Calculated properties

crystal & case & method & remark & result & lab value \\
\hline
0°-aligned HfS2-on-ZrS2 heterobilayer with AbC-BcA stacking order & sites lettered from the bottom, anions in capitals, strained to a common lattice & rev-vdW-DF2 & not checked against measurements & computed E_g 0.96 eV & - \\
cation-deficient wurtzite Al0.75Sc0.25N with 2.08% of cation sites vacant to compensate Zr on 6.25% of cation sites & (0001) film at 0% biaxial strain, one quasi-random Al32Sc12Zr3N48 cell & HSE06 on r2SCAN+rVV10 geometries & this method missed its lab check & computed E_g (counting any defect levels) 3.59 eV & - \\
monolayer α-In2Se3 (tetrahedral side down) atop monolayer α-In2Se3 (tetrahedral side up) in the AcBbA BcCaB arrangement & sites lettered from the bottom, anions in capitals & HSE06 on r2SCAN+rVV10 geometries & not checked against measurements; a layer's own planes slip at some shifts, so it may keep its form only by symmetry & computed E_g 1.28 eV & - \\
monoclinic HfO2, space group P21/c, doped with beryllium (6.25% of cation sites) and containing 3.12% compensating oxygen vacancies & stress-free, one quasi-random Hf30Be2O62 cell & r2SCAN meta-GGA & not checked against measurements & computed E_g (counting any defect levels) 4.40 eV & - \\
cubic BaSnO3 & - & G0W0@PBEsol on r2SCAN+rVV10 geometries & not checked against measurements & computed E_g 2.70 eV & band gap 3.1 eV (perovskite) \\
monoclinic ZrO2, space group P21/c, doped with magnesium (3.12% of cation sites) and containing 1.56% compensating oxygen vacancies & clamped to the polar phase's (001) plane at -2% biaxial strain, in its own lowest orientation, one quasi-random Zr31MgO63 cell & HSE06 on r2SCAN+rVV10 geometries & not checked against measurements & computed E_g (counting any defect levels) 5.24 eV & - \\
5-layer stack of WS2 in AbA BcB CaC BcB CaC stacking & sites lettered from the bottom, anions in capitals & HSE06 on r2SCAN+rVV10 geometries & not checked against measurements & computed E_g 1.65 eV & - \\
rutile-phase TiO2 & (100) film strained 50% of the way to the lattice of MoO2, space group Pnnm & HSE06 on r2SCAN+rVV10 geometries & not checked against measurements & computed E_g 3.50 eV & - \\
defect-pyrochlore BaCeO3 & stress-free, space group Fd-3m & HSE06 on r2SCAN+rVV10 geometries & not checked against measurements; the defect-pyrochlore cell's phonons weren't tested & computed E_g 1.89 eV & - \\
the 180° domain wall on (31-40) in wurtzite CdS & an IDB* with a kink every 3½ cells, whose step moves those kinks, at +3% biaxial strain across the polar axis & HSE06 on r2SCAN+rVV10 geometries & not checked against measurements; small changes of the gap are unreliable & computed E_g (of a single domain, on the supercell's k-mesh) 2.05 eV; computed E_g (with the walls, on the supercell's k-mesh) 2.05 eV; VBM shift relative to a single domain 0.02 eV; conduction-band edge shift relative to a single domain 0.02 eV & - \\
monoclinic Hf0.5Zr0.5O2, space group P21/c, doped with strontium (3.12% of cation sites) and containing 1.56% compensating oxygen vacancies & stress-free, one quasi-random Zr16Hf15SrO63 cell & DFT (PBEsol) & not checked against measurements & computed E_g (counting any defect levels) 3.74 eV & - \\
Mg-doped layered hexagonal ZnO (75% of cation sites, layers held flat) & stress-free, one quasi-random Mg36Zn12O48 cell & DFT-LDA & the same calculation in HSE06 missed its lab check & computed E_g (counting any defect levels) 2.33 eV & - \\
monoclinic P21/c phase of ZrO2 with 12.5% of its cations replaced by silicon atoms grouped on neighbouring sites & stress-free, Zr28Si4O64 cell & DFT-LDA & not checked against measurements & computed E_g (counting any defect levels) 3.35 eV & - \\
monoclinic (P21/c) ZrO2 with Sr on 3.12% of the cation sites and compensating vacancies on 1.56% of the O sites & clamped to the polar phase's (111) plane at +3% biaxial strain, in its own lowest orientation, one quasi-random Zr31SrO63 cell & HSE06 on r2SCAN+rVV10 geometries & not checked against measurements & computed E_g (counting any defect levels) 5.14 eV & - \\
Y/Ta co-doped tetragonal ZrO2 (P42/nmc) with 12.5% Y and 12.5% Ta on the cation sites & stress-free, one quasi-random Zr24Y4Ta4O64 cell & r2SCAN meta-GGA & not checked against measurements & computed E_g (counting any defect levels) 4.29 eV & - \\
HfO2 in space group Pca2₁ (No. 29) & (101) film at 0% biaxial strain, uniform polarization reversal through the tetragonal structure & HSE06 on r2SCAN+rVV10 geometries & - & computed E_g (at the transition state) 6.44 eV & - \\